First-principles data

r2SCAN+rVV10 run on Ba10Bi4O3 [I4/mmm], (103) surface, ending in half a plane of Ba over BaO finished: work function Φ = 2.24 eV
r2SCAN with HSE06 band edges run on Ti2Pt2SnSi [Pm], C on Si's site, site 1a at 0.25 0 0.24, in the growth that favours it most finished: formation energy at the VBM for charge state +2 = 4.88 eV, formation energy at the VBM for charge state +1 = 4.80 eV, formation energy at the VBM for charge state 0 = 4.70 eV, formation energy at the VBM for charge state -1 = 5.82 eV, formation energy at the VBM for charge state -2 = 6.62 eV, formation energy at the VBM for charge state -3 = 7.75 eV
r2SCAN with HSE06 band edges run on BaSrO2 [R-3m], N-for-O substitution finished: transition level ε(3+/2+) measured from the VBM = 0.69 eV, transition level ε(3+/2+) measured down from the CBM = 3.31 eV, transition level ε(2+/+) measured from the VBM = 1.08 eV, transition level ε(2+/+) measured down from the CBM = 2.92 eV, transition level ε(+/0) measured from the VBM = 1.34 eV, donor ionization energy (+/0) = 2.66 eV
DFT-r2SCAN run on Ag2CuPSe4 [I-4], (0 0 1) face, top layer Ag (out of AgCu), then 2 Se, from the bulk band edges finished: ionisation energy = 4.99 eV